r2SCAN on r2SCAN+rVV10 geometries predicts that a surface Si atom (bonded to 2 Si and Ge, and to Zn of the adsorbate; level with the adsorbate-free surface's top heavy atom) beside the adsorbed product of the step Si-H* + ZnEt2 → Si-ZnEt* + C2H6 on Si0.5Ge0.5(100)-(2×1), with one H on each dimer atom (coverage 0.82 per nm²) (remark: one random arrangement of the alloy; the product may have lower forms) has a Bader charge of Si (ground state) of 0.09 e and a Bader charge of Si (with the core hole, counting its charge) of -1.09 e.

r2SCAN on r2SCAN+rVV10 geometries gives a surface Si atom (bonded to H and 2 Si; level with the adsorbate-free surface's top heavy atom) beside adsorbed atomic F on Si(100)-(2×1), with one H on each dimer atom (coverage 0.85 per nm²) (remark: a bond of the surface opens) a Bader charge of Si (ground state) of 0.46 e, a Bader charge of Si (with the core hole, counting its charge) of -0.55 e, a local spin moment of Si (ground state) of 0.25 μB and a local spin moment of Si (with the core hole) of 0.15 μB.

r2SCAN gives the B-Be pair (B<sub>C</sub>–Be<sub>Si</sub>) in 4H-CSi in P6<sub>3</sub>mc (4H polytype, charge -1, on the C site with 4 Si at 1.89 Å and the Si site with 4 C at 1.89 to 1.90 Å, atom: Si with 3 C at 1.87 to 1.91 Å and 1 B at 1.92 Å, 1.9 Å from the defect) a Bader charge of Si (ground state) of 2.61 e and a change in the Bader charge of Si (from the perfect crystal) of -0.13 e.